Simulation summary

zinc-blende CdSe (F-43m), Ni on Cd's site / r2SCAN+rVV10 with HSE06 band edges / transition level above valence band (+1/0) 0.15 eV / transition level below conduction band (+1/0) 1.37 eV; vs expt.: CdSe (P63mc): defect level above the valence band = 0.3 eV (for Ni, single donor (0/+)), defect level above the valence band = 0.32 eV (for Ni, donor (0/+), substitutional on cation site)